First-principles data

With PBEsol on r²SCAN geometries, we obtain for Re on Ta's site in amorphous Ru37Ta37N26 (mean over sites) (remark: not checked against measurements; a learned potential made the glass; only 1 site gave a value; sites were chosen for an easy hop of the host's atom) a dopant–vacancy pair binding energy, adjacent Ta vacancy, positive if attractive of -0.05 eV and an E_a(vacancy hop) − E_a(Ta self-hop), from barrier difference minus vacancy binding of 0.02 eV.

With RPBE on r²SCAN geometries, we obtain for Ag on Ta's site in amorphous Ta50N32O18 (mean over sites) (remark: not checked against measurements; a learned potential made the glass; some hops differ from the host atom's; only 2 sites gave a value; sites were chosen for an easy hop of the host's atom) a dopant–vacancy pair binding energy, adjacent Ta vacancy, positive if attractive of -0.06 eV.

Calculations on Zn-for-Ta substitution in amorphous Ta50N32O18 (arithmetic mean over sites) with PBEsol on r²SCAN geometries (remark: not checked against measurements; a learned potential made the glass; only 2 sites gave a value; sites were chosen for an easy hop of the host's atom) yield a dopant–vacancy pair binding energy, adjacent Ta vacancy, positive if attractive of 0.00 eV, a barrier to jump into a neighbouring Ta vacancy of 0.85 eV and an E_a(vacancy hop) − E_a(Ta self-hop), from barrier difference minus vacancy binding of -1.12 eV.

Calculations on Ti-for-Ta substitution in amorphous Ta40W35Si25 (arithmetic mean over sites) with r²SCAN (remark: not checked against measurements; a learned potential made the glass; only 2 sites gave a value; sites were chosen for an easy hop of the host's atom) yield a dopant–vacancy pair binding energy, adjacent Ta vacancy, positive if attractive of 0.03 eV, a barrier to jump into a neighbouring Ta vacancy of 0.66 eV and an E_a(vacancy hop) − E_a(Ta self-hop), from barrier difference minus vacancy binding of -0.31 eV.

Calculations on an V atom occupying an Ta site in amorphous Ta50N32O18 (arithmetic mean over sites) with PBEsol on r²SCAN geometries (remark: not checked against measurements; a learned potential made the glass; sites were chosen for an easy hop of the host's atom) yield a dopant–vacancy pair binding energy, adjacent Ta vacancy, positive if attractive of -0.25 eV and an E_a(vacancy hop) − E_a(Ta self-hop), from barrier difference minus vacancy binding of 0.18 eV.